compound, space group, theory, lowest zone-center optical phonon frequency (negative if imaginary) [1/cm]
Hg2In, "I4/mmm, #139", PBEsol, 55.76
CoPd3Ni2, "C2/m, #12", PET-OMat-S (machine-learned potential), 67.32
GeBi2I2, R-3m, LDA, -40.45
Bi2Sb4Se6Te3, "C2/m, #12", PET-OMat-S+D3(BJ) (machine-learned potential), 34.60